DFT results

| Crystal | Space group | Method | Density [g/cm³] | Energy above competing phases [meV/atom] | Cohesive energy [eV/atom] |
|---|---|---|---|---|---|
| Sb2TeSe2 | R3m | r2SCAN+rVV10 | 6.05 | 9 | 2.93 |